Computed values

We ran r2SCAN+rVV10 on monoclinic (P21/c) HfO2 with Ti on 6.25% of the cation sites (clamped to the polar phase's (001) plane at -3% biaxial strain, in its own lowest orientation, one quasi-random Hf30Ti2O64 cell) (remark: not checked against measurements) and found that its energy relative to the polar orthorhombic Pca2_1 film is -44.0 meV per formula unit.